According to r2SCAN+rVV10, the (110) surface of Fe3Co3Ni [I4mm] (3.5 Å film) has a D(E) averaged from about 0.2 eV below to about 0.2 eV above EF of 0.923 states/eV per atom, a spin polarization near the Fermi level of -67.67 % and a highest spin magnetic moment among all atomic sites of 3.187 μB.
At the hybrid DFT (HSE06) level, a (100) film of RhPtLaGe2 (thickness: approx. 8 Å, indexing: ordered cell, substitution: Ni for outermost Pt) shows a D(E) averaged from about 0.2 eV below to about 0.2 eV above EF of 0.490 states/eV per atom.
At the HISS level, Ca2PtGe2 [C2/m] shows a D(E) averaged from about 0.4 eV below to about 0.4 eV above EF of 0.300 states/eV per atom.
According to GAM, the (110) facet of Ru3Ti2Zr [P4/mmm] (4.4 Å thick film) has a computed energy band gap of 0.0 eV.